Simulation summary

We ran r²SCAN+rVV10 on 6.25 cat.% La-doped monoclinic (P21/c) HfO2 with charge-compensating vacancies on 1.56% of the oxygen sites and the dopants filling consecutive cation planes perpendicular to the c axis of the polar phase (supercell of Hf30La2O63, σij = 0 for all components) and found that its mean Born effective charge of La is 4.31 e, its mean Born effective charge of Hf is 5.12 e and its mean Born effective charge of O is -2.57 e.